Simulation summary

Within hybrid DFT (HSE06), WFe3Si2 [P4/mmm] (uniaxial strain ε = +0.75% along [100]) is found to have a calculated electronic band gap of 0.0 eV.

MgScNO [P4/mmm] (external pressure of 2.5 GPa) was studied in DFT (LDA), where its volume equals 10 Å3/atom.

Na2MnSnCl6 [R3] was studied in HISS, where its C33 equals 40.40 GPa, its C44 equals 13.59 GPa, its largest local magnetic moment (spin contribution) equals 4.651 Bohr magnetons, its Poisson's ratio (Hill) equals 0.334, its speed of sound (longitudinal, polycrystalline) equals 3.976 km/s and its transverse sound velocity v_t of the polycrystalline aggregate equals 1.985 km/s.

Within DFT (r2SCAN), La2PtSi3 [Pmm2] is found to have a highest Gamma-point phonon wavenumber of the calculated cell of 400.2 cm⁻¹.

FrK4Br5 [Immm] was studied in HSEsol, where its calculated electronic band gap equals 5.1 eV.

ordered Ba0.5Sr0.5PbO2 [P4/mmm] was studied in hybrid DFT (HSE06) (remark: doubtful: the cell and its end members may not have kept one structure), where its ΔH_mix relative to Ba3SrO4 (Pm-3m) and Pb3SrO4 (Pm-3m) equals -12.87 meV atom⁻¹.

ZrTiV2Si2 [P4mm] was studied in r2SCAN-L, where its calculated electronic band gap equals 0.0 eV.

HgGaAlTe4 [I-4] was studied in DFT (r2SCAN), where its cell parameter a equals 6.214 Å, its c lattice constant equals 11.93 Å, its crystal density equals 5.825 g/cm^3, its average nearest-neighbor distance equals 2.668 Å and its avg. distance from Te to its 3 NNs equals 2.709 Å.

Within DFT-PBEsol, ordered HgSe0.25Te0.75 [Pmm2] is found to have a volume of 33 Å3/atom.

Within r2SCAN+D3(BJ)-ATM, ZnHfO3 [R-3] is found to have an average electronic part of the relative permittivity of 4.330, a zero-frequency electronic refractive index (directional average) of 2.081 and a refractive index difference n_e − n_o of -0.122.

VW2NbC4 [Cmmm] was studied in optPBE-vdW, where its DOS within ~0.2 eV of E_F equals 0.496 states/eV per atom.

Within vdW-DF3-opt1, BaAgZn2Ga [Imm2] is found to have a DOS within ~0.2 eV of E_F of 0.513 states/eV per atom.

InNbO4 [P2/c] was studied in hybrid DFT (HSE06), where its calculated minimum direct band gap equals 4.941 eV.

Pd4S [P-421c] was studied in HSE12, where its DOS within ~0.4 eV of E_F equals 0.326 states/eV per atom.

Within DFT-PBEsol, BaCa3MgTe5 [Cm] is found to have an enthalpy of formation of -1.5 eV/atom.

Within DFT-PBEsol, ordered Sc0.4In0.2Ga0.4N [C2/m] is found to have an arithmetic mean of the Voigt and Reuss shear moduli of 114.6 GPa, an E_VRH of 288.8 GPa, a Poisson's ratio (Hill) of 0.260, a speed of sound (longitudinal, polycrystalline) of 7.444 km/s and a transverse sound velocity v_t of the polycrystalline aggregate of 4.239 km/s.